Simulation summary

RPBE//rev-vdW-DF2 run on cleavage of CH₂CHCH₂* into CH₂CH* and CH₂* on δ-Ni₂Si(100) terminated by Ni (axis convention b < a < c) (remark: not checked against measurements) finished: reaction energy with each species adsorbed separately = 0.90 eV
ωB97X-D3(BJ) run on gaseous IrOI2, name: diiodooxoiridium finished: q_Hirshfeld(Ir) = 0.23 e, q_Hirshfeld(O) = -0.17 e, Hirshfeld partial charge on each iodine atom = -0.03 e, Hirshfeld atomic spin population of iridium = 0.58, Hirshfeld atomic spin population of oxygen = 0.38, per-atom I Hirshfeld spin population = 0.02
rev-vdW-DF2 run on α-quartz SiO2(0001) with 9.7 geminal silanols per nm², ordered monolayer of the silanetriol C10H7F17O3Si (O-H* + R-Si(OH)3 → O-Si(OH)2R* + H2O, R = 1H,1H,2H,2H-perfluorodecyl), 2.44 molecules per nm², 1 per cell (remark: this kind of calculation missed its lab check; such changes were mostly too negative; the silanes aren't cross-linked) finished: ΔΦ (vacuum level shift, no band bending) = 0.87 eV
PBEsol on r²SCAN geometries run on monoclinic HfO₂(010) slab contacted on both sides by TiN(001), with a surplus of 7.5 O atoms nm⁻², N vacancy (in the electrode's outer plane; nearest its centre are O at 0.3 Å, Ti at 1.9 Å and Ti at 2.0 Å) in a stack (remark: atoms' shifts narrowly missed their lab check; one small model of the interface; includes a wider rearrangement of the stack; atoms move off their sites) finished: defect-induced O 1s core-level binding-energy shift without final-state effects, for an individual atom 3.0 Å from the defect centre = 0.17 eV, defect-induced N 1s BE shift without final-state effects (one atom 3.1 Å from the defect center, lower signed value of the 2 site types there) = 0.02 eV, initial-state N 1s BE shift due to the defect for the atom with the higher of 2 distinct values 3.1 Å from its center = 0.21 eV, defect-induced N 1s BE shift without final-state effects (one atom 3.2 Å from the defect center, lower signed value of the 2 site types there) = 0.07 eV, initial-state N 1s BE shift due to the defect for the atom with the higher of 2 distinct values 3.2 Å from its center = 0.42 eV
PBEsol ΔSCF on r²SCAN+rVV10 geometries run on amorphous InGaZnO₄ bearing 6.9 OH groups per square nanometer, Cl atom (bonded to Mo, and to Ga of the surface; accepting an H bond from O) of intact adsorbed MoO2Cl2, at a coverage of 0.86/nm² (remark: not checked against measurements; one small patch, and a learned potential made the glass; the surface is metastable, as it has a lower form; partly dissociated, with a bond stretched by over 18%; at best metastable, as a reacted form is lower; a bond of the surface opens) finished: ΔEB(Cl 2p3/2) relative to Mo-bonded Cl in MoO₂Cl₂ gas = -3.00 eV
rev-vdW-DF2 run on HCN(a) → CN(a) + H(a) on NiAl(110)-Al/Ni (remark: this method missed its lab check) finished: forward activation barrier from the adsorbed reactant = 1.02 eV, apparent activation barrier, referenced to the gas-phase reactant = -0.20 eV
binary-encounter-Bethe (BEB) theory on Hartree-Fock orbitals with an ωB97M-V threshold run on gaseous C5Me5, name: pentamethylcyclopentadienyl radical (remark: not checked against measurements) finished: electron energy at the peak of the ionisation cross section = 74 eV
a mean-field microkinetic model on RPBE//rev-vdW-DF2 (worse than guessing on published processes) run on thermal ALD of Al3Ta on Al-terminated Al3Ta(110) from Ta(CH3O)5, then AlH(CH3)2, doses: 10 Pa for 2 s then 100 Pa for 10 s, with 5 s purges (remark: this model missed its lab check; the model has no sink for the precursor's carbon, so any that stays limits growth; saturation is unsure, as dense layers rebuild the surface; no growth of Al3Ta, with solid Al2O3 favoured; that may be false, as this functional puts deposition too far uphill) finished: net per-cycle Al growth at 100 °C = 0.00 atoms/nm², net per-cycle Ta growth at 100 °C = 0.00 atoms/nm²
r2SCAN run on V_O defect in amorphous In-Ga-Zn oxide, In/Ga/Zn = 1/3/6 (remark: a learned potential made the glass; probably too shallow; leaves out levels buried in the valence band; some of its traps are shallow in r2SCAN, and may ionise in a larger cell) finished: scatter (standard deviation) over sites of the occupied Kohn-Sham defect level, q = 0 = 0.33 eV
r2SCAN run on tetragonal (P42/nmc) ZrO2 with Ca on 6.25% of the cation sites and compensating vacancies on 3.12% of the O sites, clamped to the polar phase's (111) plane at -2% biaxial strain, in its own lowest orientation, one quasi-random Zr30Ca2O62 cell (remark: the same calculation in r2SCAN+rVV10 missed its lab check; the tetragonal cell is distorted, and is tetragonal only on average) finished: mean static dielectric constant at fixed strain = 37.7, out-of-plane static permittivity at fixed strain, fourfold axis about 55° from the film normal = 40.0, ε_min^S (static, smallest principal value) = 25.9, intermediate principal static dielectric constant at constant strain = 39.3, highest principal static relative permittivity at constant strain = 47.8
ωB97M-V without VV10//ωB97X-D3(BJ) run on gaseous BMe2(OtBu), name: (tert-butoxy)dimethylborane finished: dipole moment μ = 1.49 D
r2SCAN run on w-GaN:Sc with Sc at 25% of cation sites, (0001) film, +1% epitaxial strain, one Ga₃₆Sc₁₂N₄₈ SQS supercell (remark: not checked against measurements) finished: a-axis lattice parameter = 3.306 Å, unit-cell edge c = 5.161 Å
PBE0-D3(BJ) run on gaseous GaMe2(NCO) finished: d(Ga-C), centre to ligand = 1.938 Å, d(Ga-N), centre to ligand = 1.858 Å, IAO net atomic charge on the central gallium atom = 1.03 e, central-atom Ga charge from Bader charge analysis = 1.46 e
HSE06 run on interstitial O in a stack of amorphous HfO2 between TaN(001) electrodes, 3.3 Å inside the electrode from interface 1, 8.0×10¹³ per cm² (remark: one site in one model; includes a wider rearrangement of the stack; only its sign was checked against measurements) finished: shift in electron barrier height (positive if the EWF increases) = 0.06 eV
r2SCAN run on w-Al₀.₆₇Sc₀.₃₃N:La with La at 8.33% of cation sites, (0001) film, +1% epitaxial strain, one Al₂₈Sc₁₆La₄N₄₈ SQS supercell (remark: not checked against measurements) finished: c-axis longitudinal speed of sound under open-circuit conditions = 8.06 km s⁻¹
ωB97M-V/SMD//B3LYP-D4 run on the first intermediate in the aqueous cleavage of the Si-O bond of Si(NH2)2(OH)-OSiH3 (a cluster model of silicon oxynitride) by HF2⁻, 3 further explicit waters, etchant at 1 mol/L, associative path; at this point: adduct finished: Si(central)–O(leaving) Wiberg index = 0.66, IAO net charge q(Si) of the central atom = 1.85 e, IAO-derived partial atomic charge on the O being displaced = -1.03 e, Si-F WBO (newly formed bond) = 0.49
r²SCAN+rVV10//rev-vdW-DF2 run on NH₂* on NH-precovered Ir(111), 7.8 NH nm⁻², slab area 1.03 × 10⁻¹⁴ cm² per cell (remark: the same calculation in rev-vdW-DF2 missed its lab check on clean surfaces) finished: ΔEf [NH₃(g)/H₂(g) reference] = 0.10 eV, coverage-induced change in adsorption energy from the clean surface (positive if weaker) = 0.71 eV
r²SCAN+rVV10 run on initially bare Al(100), after adsorbing 9.4 Cl per nm², 1.27 nm² cell (remark: a rebuilt layer, which a real surface needn't reach) finished: average Cl–Al bond length of added Cl bonded to 1 Al = 2.088 Å
HSE06 run on monoclinic HfO₂, V_O–Hᵢ complex, charge-state-specific ground-state geometry (remark: the supercell may bias an open shell's anisotropy; not checked against measurements) finished: (-1/-2) charge transition level above the VBM at -1.5% hydrostatic volume change = 5.494 eV, (-1/-2) charge transition level above the VBM at +1.5% hydrostatic volume change = 5.421 eV, thermodynamic transition level ε(-1/-2) relative to the valence band maximum under -2% biaxial strain in the (001) plane = 5.637 eV, thermodynamic transition level ε(-1/-2) relative to the valence band maximum under +2% biaxial strain in the (001) plane = 5.296 eV, (-1/-2) charge transition level above the VBM at -1% strain under uniaxial stress along [100] = 5.485 eV, (-1/-2) charge transition level above the VBM at +1% strain under uniaxial stress along [100] = 5.411 eV
r²SCAN ΔSCF run on 4H-SiC, Nᵢ, 4H polytype, charge +1, on the C site with 4 Si at 1.88 to 1.90 Å, atom: Si with 1 N at 1.77 Å and 3 C at 1.83 to 1.89 Å, 1.8 Å from the defect (remark: such values missed their lab check; the frozen core may make Si's shifts 10 to 20% too large) finished: ΔEB(Si 2p) relative to the same site in the perfect lattice = 0.91 eV, Si 2p BE shift referenced to the mean over Si sites in the pristine host = 0.89 eV, initial-state component of the silicon 2p XPS chemical shift, referenced to the same crystallographic site in the defect-free host = 0.86 eV, final-state contribution to the Si 2p core-level shift relative to the same site in the perfect crystal = 0.05 eV
r²SCAN+rVV10 run on one Co atom on free-standing monolayer 1H-WSe2 with a vacancy of one W and three of its Se neighbours (cut from the upper face), where it lands from below finished: QB(Co) = 0.33 e, Hirshfeld moment on Co = 1.58 μ_B, net spin moment = 3 μ_B, nearest-neighbour Co–Se distance = 2.29 Å, nearest-neighbour Co–W distance = 2.76 Å
HSE06 on r²SCAN+rVV10 geometries run on AlN:Ga (50 cat%), layered hexagonal structure with the layers fixed flat, σ = 0, single SQS configuration, Al₂₄Ga₂₄N₄₈ (remark: not checked against measurements) finished: ΔE vs. wurtzite (B4) = 393.9 meV per formula unit
r²SCAN+rVV10 run on Ir_2 on ML 1T-PtSe₂, most stable isomer lying flat on the surface (remark: the flat form isn't level) finished: minimum Ir-Ir interatomic distance in the cluster = 2.43 Å, d_min(Se_surf) = 2.26 Å, Bader net charge on the supported cluster (positive = electron-deficient) = -0.03 e, net Hirshfeld spin moment of the cluster = 1.0 μ_B, binding energy of the cluster to the surface, relative to the free cluster in the same frozen geometry (positive if bound) = 3.56 eV
DD-RSH-CAM run on alpha-Si₃N₄, Ag_Si, Wyckoff position 6c, coordinated by 4 N at an average distance of 1.74 Å finished: nearest-neighbor Ag-N distance (charge state -2) = 2.05 Å, displacement of Ag from the lattice site in charge state -2 = 0.19 Å, nearest-neighbor Ag-N distance (charge state -3) = 2.08 Å, displacement of Ag from the lattice site in charge state -3 = 0.67 Å
scalar-relativistic r²SCAN run on single gas-phase pair of neutral Sc and Os atoms, lowest-energy electronic solution found, interaction potential in units of the bare nucleus–nucleus Coulomb energy (remark: not checked against measurements) finished: screening function φ(0.3 Å) = 0.118, screening function φ(0.35 Å) = 0.0918, screening function φ(0.4 Å) = 0.0719, screening function φ(0.45 Å) = 0.0567, screening function φ(0.5 Å) = 0.0453, screening function φ(0.6 Å) = 0.0299
transition-state theory on rev-vdW-DF2//r²SCAN+rVV10 run on hydroxylated monoclinic ZrO2(-111), with 4.5 bridging OH per nm², methoxo(methyl)bis(methylcyclopentadienyl)hafnium adsorbed, 1.33 nm² cell (remark: not checked against measurements; includes a rearrangement of the surface) finished: activation energy for molecular desorption from the Arrhenius equation at 250 °C = 1.09 eV, log10 k_des (k_des in s⁻¹) for desorption of the intact molecule at 150 °C = 8.6, log10 k_des (k_des in s⁻¹) for desorption of the intact molecule at 250 °C = 11.1, log10 k_des (k_des in s⁻¹) for desorption of the intact molecule at 350 °C = 12.8
RPBE run on a single W adatom on W(110) with Al in a quarter of its top layer (remark: the same calculation in r2SCAN+rVV10 missed its lab check on metal adatoms; the added element's arrangement is assumed) finished: atomic adsorption energy with respect to the isolated atom (negative means binding) = -6.143 eV
ωB97M-V without VV10//ωB97X-D3(BJ) run on gaseous ReOF4, name: tetrafluorooxorhenium (remark: not checked against measurements) finished: electronic contribution to the mean static polarizability = 6.47 Å^3
r²SCAN on HSE06 geometries run on C-type Y₂O₃, N_O, charge +2, spin 1/2, about C1 symmetry, nucleus: O with 4 Y at 2.19 to 2.35 Å, 4.61 Å from the atom with the most spin finished: ¹⁷O quadrupolar coupling constant CQ = -0.96 MHz, Voronoi spin population of the atom = 0.009 electrons
PBEsol run on ScGe₂ (space group No. 63), relaxed using the r2SCAN functional, c the shortest axis and b the longest finished: product of bulk resistivity and electron mean free path for current along a, with constant mean free path = 12.7 ×10⁻¹⁶ Ω m², ρλ along the b axis at constant λ = 19.3 ×10⁻¹⁶ Ω m², (ρ₀λ)_c, constant mean free path = 9.47 ×10⁻¹⁶ Ω m², ρ0λ from the directionally averaged conductivity in the constant-mean-free-path approximation = 12.7 ×10⁻¹⁶ Ω m²
HSE06 run on H-decorated O vacancy near the interface of amorphous HfO₂ on amorphous InGaZn₄O₇, in the amorphous InGaZn₄O₇, 2.7 Å away from interface 1 (remark: one site in one model; not checked against measurements) finished: binding energy with respect to atomic H (positive = exothermic binding), q = +1 → +1 = 3.26 eV
ωB97M-V//ωB97X-D3(BJ) run on CHF₂CF₂CF₂⁻ formation by electron attachment to gas-phase CHF₂CF₂CHF₂ with loss of a neutral hydrogen atom, parent molecule: 1,1,2,2,3,3-hexafluoropropane (remark: not checked against measurements) finished: thermochemical threshold at 0 K = 2.40 eV